Computed values

Within HISS, lead on the zinc site (PbZn) in zinc-blende ZnSe in #216 (net spin moment: 0 μB for charge +2, 1 μB for charge +1) is found to have a configuration-coordinate difference ΔQ between the q = +2 and q = +1 equilibrium geometries of 2.77 amu^½ Å and a largest single-atom relaxation between charge states +2 and +1 of 0.12 angstrom. A complex of a gallium-site vacancy and phosphorus on the nitrogen site (VGa–PN) in wurtzite GaN (net spin moment: 1 μB for charge -2, 0 μB for charge -3) was studied in DFT-r2SCAN (remark: the same atoms are lower as another defect; one charge would lose its carrier to a band), where its configuration-coordinate difference ΔQ between the q = -2 and q = -3 equilibrium geometries equals 1.58 amu^½ Å and its largest single-atom relaxation between charge states -2 and -3 equals 0.15 angstrom. Within DFT-HSE06, a complex of a gallium-site vacancy and sulfur on the oxygen site (VGa–SO) in beta-Ga₂O₃ (on the 4-fold O-coordinated Ga site (mean Ga–O 1.84 Å) and the 4-fold Ga-coordinated O site (mean O–Ga 2.01 Å), magnetic moment 1 μB in the +2 charge state and 0 μB in the +1 state, metastable configuration for charges +2 and +1) (remark: it has rearranged away from the named sites; one charge is never the lowest (negative U); the same atoms are lower as another defect) is found to have a configuration-coordinate difference ΔQ between the q = +2 and q = +1 equilibrium geometries of 2.73 amu^½ Å and a largest single-atom relaxation between charge states +2 and +1 of 0.17 angstrom. Within HISS, a complex of magnesium on the silicon site and fluorine on the oxygen site (MgSi–FO) in quartz (SiO₂) in #154 (net spin moment: 1 μB for charge +2, 0 μB for charge +1) (remark: it has rearranged away from the named sites) is found to have a configuration-coordinate difference ΔQ between the q = +2 and q = +1 equilibrium geometries of 2.52 amu^½ Å and a largest single-atom relaxation between charge states +2 and +1 of 0.30 angstrom. A complex of a nitrogen-site vacancy and oxygen on the nitrogen site (VN–ON) in beta-Si₃N₄ (first N site 3-coordinate by Si, mean 1.73 Å, second N site 3-coordinate by Si, mean 1.74 Å, spin-only moments 0 μB (charge +2) and 1 μB (charge +1), charge +1 in a higher-lying local minimum) was studied in DD-r2SCAN (remark: one charge is never the lowest (negative U); the pair isn't bound at some charges), where its configuration-coordinate difference ΔQ between the q = +2 and q = +1 equilibrium geometries equals 1.88 amu^½ Å and its largest single-atom relaxation between charge states +2 and +1 equals 0.18 angstrom. Within DFT-r2SCAN, iron on the silicon site (FeSi) in 3C-SiC in #216 (net spin moment: 3 μB for charge +1, 4 μB for charge 0) (remark: a lower electronic state was found) is found to have a configuration-coordinate difference ΔQ between the q = +1 and q = 0 equilibrium geometries of 0.73 amu^½ Å and a largest single-atom relaxation between charge states +1 and 0 of 0.06 angstrom. A complex of hydrogen in an interstitial position and a silicon-site vacancy (Hᵢ–V(Si)) in zinc-blende SiGe (alloy with ordered site occupancy, spin-only moment 2 μ_B at charge state -1, 1 μ_B at charge state -2) was studied in HISS (remark: the spin is unsure), where its configuration-coordinate difference ΔQ between the q = -1 and q = -2 equilibrium geometries equals 2.60 amu^½ Å and its largest single-atom relaxation between charge states -1 and -2 equals 0.14 angstrom. A complex of an oxygen-site vacancy and nitrogen on the oxygen site (VO–NO) in sapphire (Al₂O₃) (net spin moment: 1 μB for charge 0, 0 μB for charge -1) was studied in DD-r2SCAN, where its configuration-coordinate difference ΔQ between the q = 0 and q = -1 equilibrium geometries equals 2.01 amu^½ Å and its largest single-atom relaxation between charge states 0 and -1 equals 0.24 angstrom.